DFT results

[LAK with a full core hole on r2SCAN geometries] amorphous In-Zn oxide (In:Zn = 1:1), O atom (of those within 4 Å) whose 1s level changes most at an O vacancy (charge +2) (remark: such values missed their lab check; a learned potential made the glass; some sites aren't minima in HSE06; some sites include a lasting rearrangement of the glass): center of gravity of the O K-edge absorption from 528 to 548 eV (mean of 16 sites, 1 eV broadening, energy scale calibrated to the measured ZnO peak) = 538.26 eV, spectral centre of mass of the O K-edge absorption (528 to 548 eV, 1 eV smearing, calibrated using the measured peak of ZnO, minimum among 16 sites) = 537.83 eV, normalized first moment of the O K-edge XAS over 528–548 eV (1 eV broadening, energy axis aligned to the experimental ZnO peak, highest of 16 sites) = 538.56 eV, O K-edge NEXAFS centroid variability between sites (1 SD, n = 16) = 0.20 eV, spectral centroid E_c of the O K-edge absorption over 528–548 eV at 1 eV broadening, calibrated using the measured ZnO peak and averaged over the 6 sites with 2 In + 2 Zn coordination = 538.30 eV, spectral centroid E_c of the O K-edge absorption over 528–548 eV at 1 eV broadening, calibrated using the measured ZnO peak and averaged over the 4 sites with 3 In + 1 Zn coordination = 538.20 eV
[r2SCAN with half a core hole] In-Ga-Zn oxide (amorphous, 2:1:1 metal atomic ratio), random O atom, defect-free (remark: such values missed their lab check; a learned potential made the glass): normalized first moment of the O K-edge XAS over 528–548 eV (1 eV broadening, energy axis aligned to the experimental ZnO peak, highest of 32 sites) = 539.27 eV, O K-edge NEXAFS centroid variability between sites (1 SD, n = 32) = 0.31 eV, spectral centroid E_c of the O K-edge absorption over 528–548 eV at 1 eV broadening, calibrated using the measured ZnO peak and averaged over the 4 sites with 2 In + 1 Ga coordination = 539.01 eV, centroid of the O K-edge X-ray absorption spectrum between 528 and 548 eV, broadened by 1 eV, aligned to the experimental peak of ZnO and averaged over the 4 sites where O is coordinated by 2 In, 1 Ga and 1 Zn = 538.86 eV, O K-edge XAS centroid (528–548 eV, 1 eV broadening, calibrated to the measured ZnO peak, averaged over the 4 O sites bonded to 3 In) = 538.30 eV, spectral centroid E_c of the O K-edge absorption over 528–548 eV at 1 eV broadening, calibrated using the measured ZnO peak and averaged over the 5 sites with 3 In + 1 Zn coordination = 538.41 eV
[r2SCAN with a full core hole] melt-quenched amorphous InGaZnO₄ (quench rate 270 K/ps), random O atom, defect-free (remark: such values missed their lab check; a learned potential made the glass): normalized first moment of the O K-edge XAS over 528–548 eV (1 eV broadening, energy axis aligned to the experimental ZnO peak, highest of 32 sites) = 538.82 eV, O K-edge NEXAFS centroid variability between sites (1 SD, n = 32) = 0.22 eV, spectral centroid E_c of the O K-edge absorption over 528–548 eV at 1 eV broadening, calibrated using the measured ZnO peak and averaged over the 5 sites with 2 In + 1 Ga coordination = 538.39 eV, spectral centroid E_c of the O K-edge absorption over 528–548 eV at 1 eV broadening, calibrated using the measured ZnO peak and averaged over the 3 sites with 1 In + 2 Ga coordination = 538.46 eV, centroid of the O K-edge X-ray absorption spectrum between 528 and 548 eV, broadened by 1 eV, aligned to the experimental peak of ZnO and averaged over the 5 sites where O is coordinated by 1 In, 1 Ga and 1 Zn = 538.53 eV, centroid of the O K-edge X-ray absorption spectrum between 528 and 548 eV, broadened by 1 eV, aligned to the experimental peak of ZnO and averaged over the 3 sites where O is coordinated by 1 In, 1 Ga and 2 Zn = 538.65 eV
[r2SCAN with half a core hole] In-Ga-Zn oxide (amorphous, 3:1:1 metal atomic ratio), O atom (of those within 4 Å) whose 1s level changes most at an O vacancy (charge +2) (remark: such values missed their lab check; a learned potential made the glass; some sites aren't minima in HSE06; some sites include a lasting rearrangement of the glass): center of gravity of the O K-edge absorption from 528 to 548 eV (mean of 16 sites, 1 eV broadening, energy scale calibrated to the measured ZnO peak) = 538.57 eV, spectral centre of mass of the O K-edge absorption (528 to 548 eV, 1 eV smearing, calibrated using the measured peak of ZnO, minimum among 16 sites) = 537.78 eV, normalized first moment of the O K-edge XAS over 528–548 eV (1 eV broadening, energy axis aligned to the experimental ZnO peak, highest of 16 sites) = 539.11 eV, O K-edge NEXAFS centroid variability between sites (1 SD, n = 16) = 0.34 eV, spectral centroid E_c of the O K-edge absorption over 528–548 eV at 1 eV broadening, calibrated using the measured ZnO peak and averaged over the 3 sites with 2 In + 1 Ga coordination = 538.41 eV, O K-edge XAS centroid (528–548 eV, 1 eV broadening, calibrated to the measured ZnO peak, averaged over the 3 O sites bonded to 3 In) = 538.15 eV
[r2SCAN with half a core hole] In-Ga-Zn oxide (amorphous, 4:1:1 metal atomic ratio), O atom (of those within 4 Å) whose 1s level changes most at an O vacancy (charge +2) (remark: such values missed their lab check; a learned potential made the glass; some sites include a lasting rearrangement of the glass): centroid of the O K-edge X-ray absorption spectrum between 528 and 548 eV, broadened by 1 eV, aligned to the experimental peak of ZnO and averaged over the 3 sites where O is coordinated by 2 In, 1 Ga and 1 Zn = 538.54 eV, O K-edge XAS centroid (528–548 eV, 1 eV broadening, calibrated to the measured ZnO peak, averaged over the 3 O sites bonded to 3 In) = 538.21 eV, O K-edge onset shift relative to the same atom without the defect, averaged over 16 sites = -0.35 eV, ΔE_onset (O K-edge XAS, same atom with defect minus without, min over 16 sites) = -1.23 eV, change in onset energy of an atom's O K-edge absorption on introducing the defect, highest of 16 sites = 0.36 eV, variability (1 SD) of the O K-edge absorption threshold shift across 16 sites = 0.40 eV
[r2SCAN with a full core hole] amorphous In-Ga-Zn oxide (In:Ga:Zn = 1:3:2), O atom (of those within 4 Å) whose 1s level changes most at an O vacancy (charge +2) (remark: such values missed their lab check; a learned potential made the glass; some sites include a lasting rearrangement of the glass): O K-edge XAS centroid (528–548 eV, 1 eV broadening, calibrated to the measured ZnO peak, averaged over the 3 O sites bonded to 3 Ga) = 538.61 eV, centroid of the O K-edge X-ray absorption spectrum between 528 and 548 eV, broadened by 1 eV, aligned to the experimental peak of ZnO and averaged over the 3 sites where O is coordinated by 1 In, 2 Ga and 1 Zn = 538.66 eV, O K-edge onset shift relative to the same atom without the defect, averaged over 16 sites = -0.10 eV, ΔE_onset (O K-edge XAS, same atom with defect minus without, min over 16 sites) = -1.27 eV, change in onset energy of an atom's O K-edge absorption on introducing the defect, highest of 16 sites = 0.81 eV, variability (1 SD) of the O K-edge absorption threshold shift across 16 sites = 0.64 eV
[LAK with a full core hole on r2SCAN geometries] amorphous Ga2O3, hydroxyl's O at interstitial H (charge +1) (remark: such values missed their lab check; a learned potential made the glass; some sites include a lasting rearrangement of the glass): normalized first moment of the O K-edge XAS over 528–548 eV (1 eV broadening, energy axis aligned to the experimental ZnO peak, highest of 16 sites) = 540.09 eV, O K-edge NEXAFS centroid variability between sites (1 SD, n = 16) = 0.23 eV, O K-edge onset shift relative to the same atom without the defect, averaged over 16 sites = 1.68 eV, ΔE_onset (O K-edge XAS, same atom with defect minus without, min over 16 sites) = 0.90 eV, change in onset energy of an atom's O K-edge absorption on introducing the defect, highest of 16 sites = 2.65 eV, variability (1 SD) of the O K-edge absorption threshold shift across 16 sites = 0.46 eV
[LAK with a full core hole on r2SCAN geometries] In-Ga-Zn oxide (amorphous, 1:2:1 metal atomic ratio), hydroxyl's O at interstitial H (charge +1) (remark: such values missed their lab check; a learned potential made the glass; some sites include a lasting rearrangement of the glass): normalized first moment of the O K-edge XAS over 528–548 eV (1 eV broadening, energy axis aligned to the experimental ZnO peak, highest of 15 sites) = 540.03 eV, O K-edge NEXAFS centroid variability between sites (1 SD, n = 15) = 0.28 eV, O K-edge onset shift relative to the same atom without the defect, averaged over 15 sites = 1.70 eV, ΔE_onset (O K-edge XAS, same atom with defect minus without, min over 15 sites) = 0.89 eV, change in onset energy of an atom's O K-edge absorption on introducing the defect, highest of 15 sites = 2.54 eV, variability (1 SD) of the O K-edge absorption threshold shift across 15 sites = 0.52 eV
[LAK with a full core hole on r2SCAN geometries] In-Ga-Zn oxide (amorphous, 1:1:2 metal atomic ratio), O atom (of those within 4 Å) whose 1s level changes most at an O vacancy (charge 0) (remark: such values missed their lab check; a learned potential made the glass; some sites may ionize in a larger cell; some sites aren't minima in HSE06; some sites include a lasting rearrangement of the glass): normalized first moment of the O K-edge XAS over 528–548 eV (1 eV broadening, energy axis aligned to the experimental ZnO peak, highest of 16 sites) = 538.80 eV, O K-edge NEXAFS centroid variability between sites (1 SD, n = 16) = 0.21 eV, O K-edge onset shift relative to the same atom without the defect, averaged over 16 sites = -0.13 eV, ΔE_onset (O K-edge XAS, same atom with defect minus without, min over 16 sites) = -0.78 eV, change in onset energy of an atom's O K-edge absorption on introducing the defect, highest of 16 sites = 0.71 eV, variability (1 SD) of the O K-edge absorption threshold shift across 16 sites = 0.44 eV
[r2SCAN with half a core hole] amorphous In-Ga-Zn oxide (In:Ga:Zn = 5:1:3), O atom (of those within 4 Å) whose 1s level changes most at an O vacancy (charge +2) (remark: such values missed their lab check; a learned potential made the glass; some sites aren't minima in HSE06; some sites include a lasting rearrangement of the glass): center of gravity of the O K-edge absorption from 528 to 548 eV (mean of 16 sites, 1 eV broadening, energy scale calibrated to the measured ZnO peak) = 538.50 eV, spectral centre of mass of the O K-edge absorption (528 to 548 eV, 1 eV smearing, calibrated using the measured peak of ZnO, minimum among 16 sites) = 538.01 eV, normalized first moment of the O K-edge XAS over 528–548 eV (1 eV broadening, energy axis aligned to the experimental ZnO peak, highest of 16 sites) = 538.99 eV, O K-edge NEXAFS centroid variability between sites (1 SD, n = 16) = 0.31 eV, spectral centroid E_c of the O K-edge absorption over 528–548 eV at 1 eV broadening, calibrated using the measured ZnO peak and averaged over the 3 sites with 2 In + 2 Zn coordination = 538.55 eV, spectral centroid E_c of the O K-edge absorption over 528–548 eV at 1 eV broadening, calibrated using the measured ZnO peak and averaged over the 4 sites with 3 In + 1 Zn coordination = 538.28 eV
[LAK with a full core hole on r2SCAN geometries] amorphous In-Ga-Zn oxide (In:Ga:Zn = 4:2:3), O atom (of those within 4 Å) whose 1s level changes most at an O vacancy (charge 0) (remark: such values missed their lab check; a learned potential made the glass; some sites may ionize in a larger cell; some sites include a lasting rearrangement of the glass): normalized first moment of the O K-edge XAS over 528–548 eV (1 eV broadening, energy axis aligned to the experimental ZnO peak, highest of 15 sites) = 538.96 eV, O K-edge NEXAFS centroid variability between sites (1 SD, n = 15) = 0.25 eV, O K-edge onset shift relative to the same atom without the defect, averaged over 15 sites = -0.32 eV, ΔE_onset (O K-edge XAS, same atom with defect minus without, min over 15 sites) = -1.00 eV, change in onset energy of an atom's O K-edge absorption on introducing the defect, highest of 15 sites = 0.17 eV, variability (1 SD) of the O K-edge absorption threshold shift across 15 sites = 0.27 eV